According to hybrid DFT (HSE06), the complex formed by a H interstitial defect and a Si substitutional on B (H_i–Si_B) in hexagonal BN (at the measured lattice, charge +1, spin 1/2, about Cs symmetry, nucleus: N with 3 B at 1.45 to 1.46 Å, 2.84 Å from the atom with the most spin) (remark: this charge is never the stable one) has a nitrogen-14 hyperfine interaction tensor eigenvalue closest to zero of 12.6 MHz, a principal component of A(¹⁴N) with the second-largest magnitude of 12.7 MHz, a ¹⁴N HFC tensor principal value of greatest magnitude of 27.9 MHz and a part of the ¹⁴N hyperfine constant a_iso due to core-electron spin polarization of -4.65 MHz.